crystal  space group  method  energy relative to the composition-weighted average of CaF2 and SrF2 in their Fm-3m forms [meV per atom]
tetragonal CaSrF4  P4/mmm, #123  DFT (LDA)  15.88